First-principles data

crystal  case  theory  remark  quadrupole coupling C_Q of ¹⁷O [MHz]
low-density amorphous InGaZnO4 (5.24 g/cm³)  O atom (bonded to 2 In and 1 Zn; 3.38 Å from the defect) at interstitial H (charge -1; as H on metal; nearest metals Zn at 1.7 Å, Zn at 1.8 Å, Zn at 3.5 Å, Ga at 3.6 Å and In at 3.7 Å)  HSE06 on r2SCAN geometries  such values missed their lab check; a learned potential made the glass; usually not the lowest form at this charge; includes a lasting rearrangement of the glass  5.69